Computed values

Within HSE06, InGa7AsP7 (Pmm2) (close pair) (remark: doubtful: the cells may differ in a second way, such as a distortion that only some of them made, so their differences needn't come from the stated change) is found to have an E_int of the pair (< 0 for attraction) of -0.002 eV.

Po2Bi2S (R-3m) was studied in LDA, where its Hill shear modulus equals 23.78 GPa, its Hill Young's modulus E_H equals 60.87 GPa, its elastic stiffness constant C11 equals 87.91 GPa, its elastic stiffness constant C12 equals 26.80 GPa, its elastic stiffness constant C13 equals 33.34 GPa and its elastic stiffness constant C33 equals 57.49 GPa.

Within PBEsol, a neutral Ca-site vacancy in SrCaTe4 (P4/nbm) (supercell size: 24 atoms, reference: pure elements) is found to have a formation energy E_f of 3.87 eV.

The (100) surface of Hg2Zn3S4Se (I-4m2) (3.9 Å film) was studied in PBEsol, where its surface energy per unit area equals 0.30 J m⁻².

Within r²SCAN, RuInSn (P4/mbm) (remark: doubtful: it includes the strain energy of another functional's geometry) is found to have an E_f of -0.12 eV per atom.

Within HISS, Pd8CdAu7Bi2 (Cm) is found to have a D(E) averaged from about 0.4 eV below to about 0.4 eV above E_F of 0.276 states/eV per atom.

Within PBEsol, the CoRhAs2 (010) surface (P21/m) (film thickness 5.3 Å) is found to have a workfunction of 4.90 eV.

Within PBEsol+D3(BJ), In8N5As3 (P3m1) is found to have a D(E) averaged from about 0.4 eV below to about 0.4 eV above E_F of 0.108 states/eV per atom.

A 2D form of SnPtSe4 (C2/m) (2L) was studied in HSE06, where its calculated electronic band gap equals 1.32 eV.

Within PBEsol, the YPd2Si2 (100) surface (I4/mmm) (film thickness 10.2 Å) is found to have a surface energy per unit area of 1.76 J m⁻².

the Sc4GaC2Sb (11-20) surface (P-6m2) (film thickness 6.6 Å) was studied in r²SCAN+SOC (remark: doubtful), where its workfunction equals 2.88 eV.

A 2D form of Ga3SeS2 (Cm) (2L) was studied in r²SCAN (remark: doubtful), where its E_vac − E_VBM equals 5.78 eV.

Within rev-vdW-DF2, a Zn substitutional on Cd in MgCdHg2Se4 (I-42m) (sublattice concentration 1/4) (remark: doubtful: it includes the strain energy of another functional's geometry) is found to have a ΔE_sub of -0.08 eV.

Within PBEsol, Cu2AlInS4 (C2) is found to have a threshold energy for strong absorption (10 per micrometer) of 1.993 eV, a power reflection coefficient at 589 nm of 30.80 %, a RI at 589 nm of 3.352, an optical constant k at λ = 589 nm of 0.661, a RI at 193 nm of 2.486 and an optical constant k at λ = 193 nm of 1.714.

Within HSE06, BaSrCrNbO6 (F-43m) (remark: not the ground state) is found to have a Debye temperature Θ_D from the average sound velocity of 608.0 K.

V4MoMn5 (P4/mmm) was studied in SevenNet-l3i5 (machine-learned potential), where its volume equals 12.1 Å³/atom.